First-principles data

detachment of the dmap ligand from Al(C2H5)2(dmap)* on NiAl(100) (Al-terminated) (dmap: 1-dimethylamino-2-propoxide) was studied in rev-vdW-DF2 (remark: this method puts whole depositions too far uphill), where its energy change of the surface reaction, each species adsorbed on its own equals -0.24 eV.
Within RPBE//rev-vdW-DF2, the reaction Hf(NH3)Br3* → HfBr3* + NH3* on Hf/N-terminated HfN(100) (remark: this method puts whole depositions too far uphill) is found to have an energy change of the surface reaction, each species adsorbed on its own of 0.16 eV.
Within RPBE//rev-vdW-DF2, CHC(C)N(a) → CHCC(a) + N(a) on CoSi2(110)-Co/Si (remark: not checked against measurements) is found to have an energy change of the surface reaction, each species adsorbed on its own of 0.81 eV.
CH3CH2OH(ads) → CH2CH2OH(ads) + H(ads) on Rh(111) at a CH2CHCH2 precoverage of 3.0 nm⁻² (1.01 nm² surface supercell) was studied in optB88-vdW//rev-vdW-DF2 (remark: not checked against measurements), where its energy change of the surface reaction, each species adsorbed on its own equals 0.34 eV.